Crystal  Space group  System  Method  Remark  Result  experiment
zinc-blende BAs  -  migration of the C interstitial, net charge 0, unpaired electrons: 2  RPA+ on r2SCAN's orbitals  If the spin changes on the way, to 0 unpaired electrons, the barrier in r2SCAN could be as low as 0.84 eV; If the spin changes on the way, to 0 unpaired electrons, the barrier in HSE06 could be as low as 0.78 eV; this method missed its lab check  3D migration barrier 0.99 eV  -
bixbyite Y2O3  -  migration of the Zr_Y–V_Y pair, doubly negative  DFT-HSE06  -  3D migration barrier 3.32 eV; highest transition-state energy among solute hops 3.32 eV  -
anatase TiO2  -  migration of the Al interstitial, triply positive  RPA+ on HSE06's orbitals  this method missed its lab check  3D migration barrier 1.10 eV  -
Si  -  migration of the Al_Si–V_Si pair, net charge 0, unpaired electrons: 1  RPA+ on HSE06's orbitals  HSE06's gap at that k-point is only 0.41 eV in one structure, and the RPA is unsure at small gaps; The program warned of gap_may_close and lost_moment; this method missed its lab check  3D migration barrier 1.65 eV  -
InP  -  migration of the Pd interstitial, net charge 0  DFT-r2SCAN  -  3D migration barrier 0.58 eV  -
β-Ga2O3  -  migration of the S interstitial, doubly positive  DFT-r2SCAN  this method missed its lab check  E_mig for diffusion along [0 1 0] 0.85 eV  -
ZnO  P63mc  F migration by the interstitial mechanism, wurtzite, charge -1  DFT-r2SCAN  -  (0 0 1) in-plane migration barrier 0.72 eV; upper bound on the 3D migration barrier 0.83 eV  -
V5Sb4  I4/m, no. 87  vanadium vacancy hopping, path: the easiest  r2SCAN on a learned potential's paths  -  barrier height for migration 2.08 eV  -
Ge  -  Br migration by the interstitial mechanism, diamond-cubic, charge +1  RPA+ on r2SCAN's orbitals  r2SCAN's gap at that k-point is only 0.47 eV in one structure, and the RPA is unsure at small gaps; not checked against measurements  3D migration barrier 1.64 eV  -
θ-Al2O3  -  migration of the He interstitial, net charge 0  RPA+ on HSE06's orbitals  this method missed its lab check  E_mig for diffusion along [0 1 0] 0.86 eV  -
ordered zinc-blende In0.5Ga0.5As  -  migration of the P interstitial, singly positive  DFT-HSE06  -  activation energy for migration in the (0 0 1) plane 0.84 eV  -
rock-salt RbF  -  Rb vacancy hopping, singly negative  DFT-HSE06  -  migration barrier for a nearest-neighbor hop of 3.99 Å 0.70 eV  -
6H-ZnS  P63mc, no. 186  Zn vacancy hopping, ion charge: 2, path: the easiest  r2SCAN on a learned potential's paths  -  barrier height for migration 1.21 eV  -
tetragonal SrTiO3  -  migration of the Co interstitial, doubly positive, unpaired electrons: 1  DFT-r2SCAN  The search reached its limit of time before it had tried every likely hop, so a lower path is likelier than usual; If the spin changes on the way, to 3 unpaired electrons, the barrier in r2SCAN could be as low as 1.56 eV; If the spin changes on the way, to 3 unpaired electrons, the barrier in HSE06 could be as low as 1.48 eV; this method missed its lab check  3D migration barrier 1.70 eV  -
3C-SiC  -  migration of the Ge_Si–V_Si pair, net charge 0, unpaired electrons: 2  DFT-HSE06  -  3D migration barrier 5.29 eV; highest transition-state energy among solute hops 4.93 eV  -
zircon-type HfSiO4  -  migration of the P interstitial, singly negative  RPA+ on r2SCAN's orbitals  this method missed its lab check  E_mig for diffusion along [0 0 1] 0.95 eV  -
zinc-blende BN  -  migration of the Au interstitial, singly negative  DFT-HSE06  this method missed its lab check  3D migration barrier 5.78 eV  -
α-quartz SiO2  -  migration of the Ga interstitial, triply positive  DFT-HSE06  -  migration barrier height along [0 0 1] 0.13 eV  -
garnet Y3Al5O12  -  migration of the N interstitial, singly negative  DFT-r2SCAN  -  migration barrier height along [1 1 -1] 0.96 eV; upper bound on the 3D migration barrier 1.02 eV  -
α-quartz GeO2  -  migration of the B interstitial, singly positive  DFT-r2SCAN  -  3D migration barrier 2.80 eV  -
Si2N2O  Cmc21  B migration by the interstitial mechanism, orthorhombic, charge -1  DFT-r2SCAN  -  (0 0 1) in-plane migration barrier 3.39 eV; upper bound on the 3D migration barrier 3.63 eV  -
Hg2CdS3  Cc, no. 9  Cd vacancy hopping, ion charge: 2, path: the easiest  HSE06 on a learned potential's paths  -  barrier height for migration 0.90 eV  -
hcp Ti  -  migration of the Cu_Ti–V_Ti pair  DFT-r2SCAN  -  (0 0 1) in-plane migration barrier 0.89 eV; highest transition-state energy among solute hops 0.89 eV; upper bound on the 3D migration barrier 1.09 eV; diffusion activation energy 3.18 eV; vacancy formation energy 2.34 eV; dopant–vacancy binding energy (positive for a bound pair) 0.06 eV  Ti (β, Im-3m): activation energy of diffusion = 252 kJ/mol, or 2.61 eV (polycrystal, for Cu, 1233 to 1733 K, first (high-Q) term of two-exponential fit)
bulk 2H-WS2  -  migration of the Li interstitial, singly positive  DFT-r2SCAN  -  (0 0 1) in-plane migration barrier 0.54 eV  -
ZnSe  -  Ga migration by the interstitial mechanism, zinc-blende, charge +1  DFT-r2SCAN  this method missed its lab check  3D migration barrier 0.77 eV  -
bixbyite Sc2O3  -  migration of the Be_Sc–V_Sc pair, net charge -4  DFT-HSE06  The guest and the vacancy have formal charges of one sign, so they may repel, and be kept together only by the definition  3D migration barrier 2.31 eV  -
AlAs  -  migration of the Sb interstitial, singly positive  RPA+ on r2SCAN's orbitals  r2SCAN's gap at that k-point is only 0.28 eV in one structure, and the RPA is unsure at small gaps  3D migration barrier 1.02 eV  -
Ca2Ta2O7  Fd-3m, no. 227  migration of the Ca interstitial, ion charge: 2, path: the easiest  HSE06 on a learned potential's paths  -  barrier height for migration 1.13 eV  -
rock-salt TiC  -  migration of the Ta_Ti–V_Ti pair  DFT-r2SCAN  The search reached its limit of time before it had tried every likely hop, so a lower path is likelier than usual; The C atoms round a vacancy of Ti can bond to each other in many ways, of which a search meets only some  3D migration barrier 6.93 eV; highest transition-state energy among solute hops 6.93 eV  -
diamond-cubic C  -  migration of the Ca interstitial, doubly positive, unpaired electrons: 2  DFT-HSE06  In r2SCAN a form with the displaced host atom further from the guest, or the host further rearranged, lies up to 0.6 eV below the lowest compact form; If the spin changes on the way, to 0 unpaired electrons, the barrier in r2SCAN could be as low as 2.29 eV, or lower if opposite spins part; If the spin changes on the way, to 0 unpaired electrons, the barrier in HSE06 could be as low as 2.50 eV, or lower if opposite spins part  3D migration barrier 2.71 eV  -
CdBeS2  Pmc21, no. 26  Be vacancy hopping, ion charge: 2, path: the easiest  r2SCAN on a learned potential's paths  -  barrier height for migration 1.30 eV  -
rhombohedral LiTaO3  -  migration of the Cu interstitial, singly positive  DFT-r2SCAN  this method missed its lab check  activation energy for migration in the (0 0 1) plane 0.69 eV  -